{"formula": "NiMnSe2", "sg": "P-3m1, #164", "case": "(10-10) slab, 9.4 Å thick layer", "xc": "r2SCAN", "mean distance to the nearest neighbour [Å]": 2.549, "distance between the film's outermost nuclei [Å]": 8.841, "shortest distance between two atoms [Å]": 2.495}
{"formula": "Au2Pd", "sg": "R-3m, #166", "case": "(11-20) slab, 4.3 Å thick layer", "xc": "r2SCAN", "mean distance to the nearest neighbour [Å]": 2.715, "distance between the film's outermost nuclei [Å]": 2.821, "shortest distance between two atoms [Å]": 2.590}
{"formula": "Ni2YGe", "sg": "P6_3/mmc, #194", "case": "(10-10) slab, 10.5 Å thick layer", "xc": "r2SCAN", "mean distance to the nearest neighbour [Å]": 2.460, "distance between the film's outermost nuclei [Å]": 8.914, "shortest distance between two atoms [Å]": 2.362}
{"formula": "Ag3Cu7", "sg": "P4mm", "case": "(110) surface, 3.9 Å film", "xc": "r2SCAN", "mean distance to the nearest neighbour [Å]": 2.467, "distance between the film's outermost nuclei [Å]": 2.077, "shortest distance between two atoms [Å]": 2.371}
{"formula": "CoSn4", "sg": "Ccce", "case": "(110) surface, 10.9 Å film", "xc": "PBEsol", "mean distance to the nearest neighbour [Å]": 2.560, "distance between the film's outermost nuclei [Å]": 9.902, "shortest distance between two atoms [Å]": 2.536}
{"formula": "Pb3ZnCa5", "sg": "P6_3/mcm, #193", "case": "(11-20) slab, 9.4 Å thick layer", "xc": "r2SCAN", "mean distance to the nearest neighbour [Å]": 3.101, "distance between the film's outermost nuclei [Å]": 8.988, "shortest distance between two atoms [Å]": 2.501}
{"formula": "Ag3CaSr", "sg": "Cmcm, #63", "case": "(010) slab, 13.9 Å thick layer", "xc": "r2SCAN", "mean distance to the nearest neighbour [Å]": 2.953, "distance between the film's outermost nuclei [Å]": 11.61, "shortest distance between two atoms [Å]": 2.740}
{"formula": "SrZnO2 (strontium zinc oxide)", "sg": "Pnma, #62", "case": "(100) slab, 8.7 Å thick layer", "xc": "HSE06", "mean distance to the nearest neighbour [Å]": 2.027, "distance between the film's outermost nuclei [Å]": 9.486, "shortest distance between two atoms [Å]": 1.828}
{"formula": "TiCs2F4Cl2", "sg": "C2/m, #12", "case": "(010) slab, 10.3 Å thick layer", "xc": "PBEsol", "mean distance to the nearest neighbour [Å]": 2.232, "distance between the film's outermost nuclei [Å]": 9.237, "shortest distance between two atoms [Å]": 1.831}
{"formula": "Zn5NbZr4", "sg": "P4/mmm, #123", "case": "(110) slab, 4.8 Å thick layer", "xc": "r2SCAN", "mean distance to the nearest neighbour [Å]": 2.797, "distance between the film's outermost nuclei [Å]": 3.248, "shortest distance between two atoms [Å]": 2.730}
{"formula": "TiCs2ClBr5", "sg": "I4mm, #107", "case": "(100) slab, 7.5 Å thick layer", "xc": "HSE06", "mean distance to the nearest neighbour [Å]": 2.718, "distance between the film's outermost nuclei [Å]": 7.177, "shortest distance between two atoms [Å]": 2.318}
{"formula": "Al3PAs2", "sg": "Cmc2_1, #36", "case": "(100) slab, 11.9 Å thick layer", "xc": "HSE06", "mean distance to the nearest neighbour [Å]": 2.388, "distance between the film's outermost nuclei [Å]": 10.28, "shortest distance between two atoms [Å]": 2.351}